At the revTPSS level, a sheet of Ge2O3 shows an ionization potential (IP) of 6.0 eV.
At the PBEsol level, the ordered AgCl0.5Br0.5(100) surface [No. 42] (thickness t = 11.2 Å) shows an ionization potential (IP) of 6.1 eV.
At the LAK level, the Ag2HgSiS3Te(010) surface [No. 8] (thickness t = 11.9 Å) shows an ionization potential (IP) of 5.9 eV.
At the r2SCAN level, the Na2Cu2ZrS4(010) surface [No. 12] (thickness t = 5.5 Å) shows an ionization potential (IP) of 4.0 eV.
At the HSE03 level, the α-tungsten trioxide(101) surface [No. 130] (thickness t = 6.6 Å) shows an ionization potential (IP) of 9.4 eV.
At the HSE12 level, the ordered Mg0.5Zn0.5O(100) surface [No. 51] (thickness t = 19.1 Å) shows an ionization potential (IP) of 6.4 eV.
At the LDA level, a two-dimensional structure of ScOBr (scandium oxybromide) shows an ionization potential (IP) of 7.5 eV.
At the revTPSS level, a sheet of Sn2PtS5Se [Cm] (2 layers) (remark: doubtful) shows an ionization potential (IP) of 6.1 eV.
According to vdW-DF3-opt2, a two-dimensional structure of HfZr2S6 [No. 148] (1L) has an ionization potential (IP) of 6.6 eV.
At the HSE06 level, the (010) surface of InAlPSb [Cc] (4.2 Å film) shows an ionization potential (IP) of 5.8 eV.
According to HISS, the K2PtAs2(100) surface [No. 63] (thickness t = 12.6 Å) has an ionization potential (IP) of 2.8 eV.
According to r2SCAN+D4+SOC, a two-dimensional structure of LuH2Br [No. 166] (1L) has an ionization potential (IP) of 4.9 eV.
According to r2SCAN, the BaHfAs2(11-20) surface [No. 166] (thickness t = 8.0 Å) has an ionization potential (IP) of 3.5 eV.
According to vdW-DF3-opt1, the Sr2Zn3O5(010) surface [No. 71] (thickness t = 6.3 Å) has an ionization potential (IP) of 4.6 eV.
According to PBEsol, the (11-20) surface of ZrPd2O6 [P-31m] (5.1 Å film) has an ionization potential (IP) of 6.8 eV.
According to PBEsol, the (100) surface of TbVO4 [I41/amd] (10.7 Å film) has an ionization potential (IP) of 5.0 eV.
According to r2SCAN, a two-dimensional structure of MnTa2F12 has an ionization potential (IP) of 7.5 eV.
According to LDA, the AgZnAsO4(100) surface [No. 82] (thickness t = 12.4 Å) has an ionization potential (IP) of 6.9 eV.
According to SCAN+rVV10, the (110) surface of CdSnSb2 [I-42d] (9.2 Å film) has an ionization potential (IP) of 4.7 eV.
According to HISS, the Ca6S5(010) surface [No. 12] (thickness t = 17.9 Å) has an ionization potential (IP) of 3.1 eV.
According to HSE06+D3, a two-dimensional structure of Bi2SSeI2 [No. 6] (2 layers thick) (remark: doubtful) has an ionization potential (IP) of 6.5 eV.
According to TM, a (11-20) film of Li2TlAsI6 (about 11 Å thick (on the ordered crystal's own axes)) has an ionization potential (IP) of 6.0 eV.
At the r2SCAN level, the GaAl4PSb4(100) surface [No. 44] (thickness t = 8.5 Å) shows an ionization potential (IP) of 5.2 eV.
According to rVV10, a two-dimensional structure of Sb2SeTe2 has an ionization potential (IP) of 5.3 eV.